First-principles data

* Hf2Mn2Zn (Immm): r2SCAN density of states within about 0.2 eV of the Fermi level 1.059 states/eV per atom
* Zr2Sn3Se10 (C2/m), uniaxial strain ∥ [010]: +1.6%, transverse dimensions constant: LDA density of states within about 0.4 eV of the Fermi level 0.166 states/eV per atom, energy relative to the unstrained cell 2.271 meV/atom, uniaxial stress, positive in tension 1.795 GPa
* CuTaF6 (P42/mcm): PET-MAD-S 1.6 (machine-learned potential) shear modulus (Hill average) 10.41 GPa, Young's modulus (Hill average) 29.36 GPa, elastic constant C11 80.54 GPa, elastic constant C12 46.62 GPa, elastic constant C13 40.87 GPa, elastic constant C33 74.70 GPa
* Hf2TlC MAX phase, uniaxial strain ∥ [0001]: +3%, transverse dimensions constant: HSE12s density of states within about 0.2 eV of the Fermi level 0.180 states/eV per atom
* Ti3VAl2N2 (P3m1): TASK density of states within about 0.4 eV of the Fermi level 0.458 states/eV per atom
* B2 CoFe (Pm-3m), (110) biaxial strain, ε = +3%: PBEsol calculated band gap 0.0 eV [lab value: unstrained CoFe (phase not stated): band gap 0 eV (metallic, no gap)]
* Cd2Be3O5 (I-4m2): MACE-MPA-0 (machine-learned potential) lowest optical phonon at the zone centre (negative if imaginary) 58.42 cm⁻¹
* Ta2MoS4Se2 (P-6m2): r2SCAN+rVV10 volume 21 Å³ per atom